Calculated properties

Calculations on a 2D SnSiSSe sheet with the SnS prototype structure, Si and S on the upper face and Sn and Se on the lower face (uniform P reversal, clamped lattice, saddle-point structure) with r²SCAN+rVV10 (remark: not checked against measurements) yield a d_Sn–S for Sn with CN = 5 of 2.49 Å, a shortest Sn–Se bond length for 5-coordinate Sn of 2.80 Å, a longest Sn-Se distance for 5-coordinate Sn of 3.32 Å, a d_Si–Se for Si with CN = 3 of 2.36 Å, a shortest Si–S bond length for 3-coordinate Si of 2.59 Å and a longest Si-S distance for 3-coordinate Si of 2.63 Å.